According to a mean-field microkinetic model on optB88-vdW//rev-vdW-DF2 (worse than guessing on published processes), thermal ALD of TiSi₂ on Si/Ti-terminated C54-TiSi₂(131) (axes a < b < c) from TiF₄, then SiHCl₃, then H₂ (doses: 10 Pa for 2 s then 100 Pa for 10 s then 100 Pa for 10 s, with 5 s purges) (remark: this model missed its lab check; some by-products' volatility is assumed; no growth of TiSi2; that may be false, as this functional puts deposition too far uphill) has a net Si deposition per ALD cycle at 100 °C of -0.020 atoms/nm², a net Ti deposition per ALD cycle at 100 °C of 0.00 atoms/nm², a net Si deposition per ALD cycle at 200 °C of 0.00 atoms/nm² and a net Ti deposition per ALD cycle at 200 °C of 0.00 atoms/nm².